Computed values

Compound  Symmetry  System  Method  Remark  Result
AuF<sub>2</sub>  Cmce  at 300 K  r2SCAN+rVV10  -  κ<sub>L</sub>,a 5.5 W/m-K; phonon thermal conductivity along b 1.1 W/m-K; phonon thermal conductivity parallel to c 3.8 W/m-K
PtSnS  Pca2<sub>1</sub>  p-type conduction  r2SCAN with spin–orbit coupling  The undoped crystal's own electrons and holes change the coefficient by 10 μV/K or more up to 10¹⁹ per cm³ at 900 K, and the second set's often at heavier doping and lower temperature too. Those values hang on the gap, and on giving electrons and holes the same relaxation time. r2SCAN usually makes a gap too narrow. HSE06 gives these bands a gap of 1.03 eV  Seebeck coefficient at 900 K and a carrier concentration of 1e+18 cm⁻³ 31 μV K⁻¹; Seebeck coefficient at 900 K and a carrier concentration of 1e+19 cm⁻³ 484 μV K⁻¹; Seebeck coefficient at 900 K and a carrier concentration of 1e+20 cm⁻³ 336 μV K⁻¹; Seebeck coefficient at 900 K and a carrier concentration of 1e+21 cm⁻³ 147 μV K⁻¹
BaBiO(BO<sub>3</sub>)  Pnma  -  r2SCAN  -  Δa/a<sub>0</sub> in percent at a ΔV/V<sub>0</sub> of 1% 0.50; relative change in lattice constant b (%) for a volume expansion of 1% 0.16; % change in c per 1% change in cell volume 0.34
epsilon-Ag<sub>2</sub>V<sub>4</sub>O<sub>11</sub>  -  -  HSE06 with spin–orbit coupling  -  intrinsic charge-carrier density (n<sub>i</sub>, 900 K) 7e+15 cm^-3